* Mn2FeAl3 [P4/mmm]: DFT-PBEsol (remark: without LO-TO splitting) top zone-centre optical mode 364 1/cm
* tetragonal LaSrSi4 [No. 119]: MACE-MPA-0 (machine-learned potential) (remark: without LO-TO splitting) top zone-centre optical mode 374 1/cm
* tetragonal CuTiHf [No. 123]: PET-MAD-S 1.6 (machine-learned potential) (remark: without LO-TO splitting) top zone-centre optical mode 247 1/cm
* orthorhombic AlPt4Sc2Ge [No. 38]: MACE-MPA-0 (machine-learned potential) (remark: without LO-TO splitting) top zone-centre optical mode 349 1/cm
* tetragonal Ca2AsH [No. 129]: DFT-PBEsol (remark: without LO-TO splitting) top zone-centre optical mode 1073 1/cm
* tetragonal Co3Fe4 [No. 139]: MACE-MPA-0 (machine-learned potential) (remark: without LO-TO splitting) top zone-centre optical mode 271 1/cm
* rhombohedral AlGa2La4 [No. 166]: SevenNet-l3i5 (machine-learned potential) (remark: without LO-TO splitting) top zone-centre optical mode 246 1/cm
* tetragonal Fe2Y3B2N3 [No. 139]: PET-OMat-S (machine-learned potential) (remark: without LO-TO splitting) top zone-centre optical mode 921 1/cm
* orthorhombic Al9NbTi2 [No. 71]: PET-MAD-S 1.6 (machine-learned potential) (remark: without LO-TO splitting) top zone-centre optical mode 347 1/cm
* trigonal Co7Ti5 [No. 164]: MEAM (force field) (remark: without LO-TO splitting) top zone-centre optical mode 393 1/cm
* YScCu [P4/nmm]: PET-OMAD-S (machine-learned potential) (remark: without LO-TO splitting) top zone-centre optical mode 257 1/cm
* Sn3As2S6 [P-3]: MACE-MPA-0 (machine-learned potential) (remark: without LO-TO splitting) top zone-centre optical mode 358 1/cm
* tetragonal SnCo4Sc5 [No. 123]: MACE-MPA-0 (machine-learned potential) (remark: without LO-TO splitting) top zone-centre optical mode 269 1/cm
* monoclinic Ni6PdCo2 [No. 12]: EAM (force field) (remark: without LO-TO splitting) top zone-centre optical mode 291 1/cm
* rhombohedral InSbTe2 [No. 160]: DFT-PBEsol (remark: without LO-TO splitting) top zone-centre optical mode 144 1/cm
* rhombohedral ordered HfAs0.5P0.5 [No. 166]: DFT-PBEsol (remark: without LO-TO splitting) top zone-centre optical mode 372 1/cm